First-principles data

- SmCo2Ge2 (I4/mmm, no. 139): r2SCAN D(E_F) 0.52 per eV per atom